DFT results

monoclinic Zr2KF8 [C2/m, No. 12] by r²SCAN → volume per atom 12.6 Å³/atom
tetragonal GaRu5Hf2B2 [P4/mbm, No. 127] by r²SCAN → theoretical bandgap energy 0.00 eV